First-principles data

When La3Y4Ag (P4/mmm) is calculated with r²SCAN, the reflectance at 450 nm is 58 %, the reflectance at 550 nm is 57 %, the reflectance at 633 nm is 60 % and the reflectance at 650 nm is 60 %.